Calculated properties

* IrPt3Sb8 [R-3], (0001) surface, 3.7 Å film: vdW-DF2 density of electronic states g(E) within roughly 0.2 eV on either side of the Fermi level 0.516 states/eV per atom
* Au5Cu4Ga2(100) [C2/m], film thickness 8.5 Å: r2SCAN work function Φ 4.61 eV
* GaAl3N3As [P3m1], neutral nitrogen-site vacancy (next to 1 Al and 3 Ga), simulation box of 32 atoms: mBEEF density of electronic states g(E) within roughly 0.4 eV on either side of the Fermi level 0.123 states/eV per atom
* Ga7Te10 [R32]: HISS calculated widest DOS gap near the Fermi level E_F 1.860 eV, calculated highest occupied to lowest unoccupied eigenvalue gap 1.860 eV
* magnesium orthogermanate (Mg2GeO4) [Pbam], (010) surface, film thickness 13.5 Å: PBEsol ionization potential 6.45 eV
* Hf2CSb [R-3m], phosphorus-for-carbon substitution, substituted fraction x = 1/7: HSE06 density of electronic states g(E) within roughly 0.4 eV on either side of the Fermi level 0.399 states/eV per atom
* InGaBP3 [Cm], neutral H interstitial, 36-atom cell, from the pure elements: r2SCAN+D3(BJ)-ATM ΔE_f 0.63 eV
* Pt3Cu8 [C2/m], neutral antisite copper on the platinum sublattice (next to 11 Cu and 1 Pt), simulation box of 33 atoms: r2SCAN mean radial displacement of the defect's first coordination shell (positive outward) -0.038 angstrom, displacement d_max of the most displaced host atom 0.065 angstrom
* MnIr7 [I4/mmm]: PBEsol+DMFT largest local d moment surviving at long times in the paramagnet 2.638 μ_B, maximum equal-time d-shell moment 3.065 μ_B
* Ba2Bi2O2Te3 [C2/m], (010) surface, 4.3 Å film: optPBE-vdW electron affinity (EA) 3.17 eV
* B1 zinc monoxide, rhodium-for-zinc substitution, substituted fraction x = 1/16: SCAN calculated highest occupied to lowest unoccupied eigenvalue gap 0.000 eV
* Sr2Pd5Au5 [Pmmm]: PBEsol density of electronic states g(E) within roughly 0.4 eV on either side of the Fermi level 0.482 states/eV per atom
* Pb3SSe2(010) [C2/c], film thickness 12.8 Å: r2SCAN+rVV10 calculated smallest direct gap 1.252 eV
* zirconium(IV) oxide (ZrO2) [C2/m], neutral zirconium-site vacancy (site 2 of 2), simulation box of 36 atoms: SCAN+rVV10 net magnetic moment of the simulation cell (spin only) 4 μ_B, highest spin magnetic moment among all atomic sites 0.710 μ_B
* Pt8Al(100) [I4/mmm], film thickness 16.5 Å: r2SCAN surface energy 2.23 J/m²
* Na2PdCl6 [R-3], sheet, 4 layers: rVV10 cleavage energy E_cl 0.29 J/m²
* In3Al2P5 [C2/m], (010) surface, 7.5 Å film: r2SCAN density of electronic states g(E) within roughly 0.2 eV on either side of the Fermi level 0.227 states/eV per atom
* Au4InSn2Sb [Pmm2]: r2SCAN+D3(BJ)-ATM (remark: doubtful: the cell and its end members may not have kept one structure) energy relative to the composition-weighted average of Au4In3Sb and Au4Sn3Sb in their Pmm2 forms 3.396 meV per atom
* MgAg2Cu [I4/mmm], (100) surface, 6.0 Å film: r2SCAN work function Φ 4.16 eV
* Mg2LaPd2(100) [I4/mmm], film thickness 10.3 Å: r2SCAN (remark: doubtful) density of electronic states g(E) within roughly 0.2 eV on either side of the Fermi level 0.441 states/eV per atom
* AgMnSe2 [P-3m1]: PBEsol+DMFT largest local d moment surviving at long times in the paramagnet 4.044 μ_B, maximum equal-time d-shell moment 4.153 μ_B
* CoNiCu3Al5(110) [P4mm], film thickness 6.2 Å: LDA highest spin magnetic moment among all atomic sites 0.000 μ_B
* BiSAt [P21/m], neutral sulfur-site vacancy, simulation box of 24 atoms: r2SCAN+D3(BJ) mean radial displacement of the defect's first coordination shell (positive outward) -0.144 angstrom, displacement d_max of the most displaced host atom 0.353 angstrom
* Ca2Cu4GaSi3 [P-4m2], neutral calcium-site vacancy, simulation box of 30 atoms: PBEsol density of electronic states g(E) within roughly 0.4 eV on either side of the Fermi level 0.424 states/eV per atom